Simulation summary

We ran r²SCAN+D3(BJ) on a freestanding sheet of Mo2SeTe3 (Pm, monoclinic) (1 layer thick) (remark: doubtful) and found that its work function Φ is 4.53 eV.
We ran BLYP on a (100)-oriented surface of CoRh2Fe (I-4m2, tetragonal) (d_slab = 7.3 Å) and found that its work function Φ is 4.18 eV.
When a (101)-oriented surface of Al5TaTi4 (P4/mmm, tetragonal) (d_slab = 8.3 Å) is calculated with PBEsol, the work function Φ is 3.80 eV.
When a (0001)-oriented film of Zn3Ti (thickness ≈ 8 Å, Pt substituted for the outermost Zn) is calculated with SCAN+rVV10, the work function Φ is 5.00 eV.
When a (001)-oriented surface of Pd8BaP2 (C2/m, monoclinic) (d_slab = 22.5 Å) is calculated with r²SCAN, the work function Φ is 4.73 eV.
We ran SOGGA on a (110)-oriented film of Ir8V (≈11-Å-thick layer, film plane {100} in the underlying cubic frame, outermost Ir exchanged for Co) and found that its work function Φ is 4.36 eV.
We ran HSE06+D3(BJ) on a sheet of Ti3Te2 (I4/mmm) (2 layers) (remark: doubtful) and found that its work function Φ is 4.18 eV.
We ran GAM on the (100) surface of RuB2 (Pmmn) (14.3 Å film) and found that its work function Φ is 4.88 eV.
We ran optB88-vdW on a (11-20)-oriented surface of Cu2NiCo (R-3m, rhombohedral) (d_slab = 6.2 Å) and found that its work function Φ is 4.54 eV.
When a (100)-oriented surface of AuRuNb (Cmcm, orthorhombic) (d_slab = 6.1 Å) is calculated with PBEsol, the work function Φ is 4.34 eV.
We ran HSE06 on the (11-20) surface of Nb4B2SnGe (P-6m2) (6.5 Å film) and found that its work function Φ is 3.99 eV.
We ran PBEsol on a (10-10)-oriented surface of Zn6Pt3Sr2 (P-62m, hexagonal) (d_slab = 13.3 Å) and found that its work function Φ is 3.38 eV.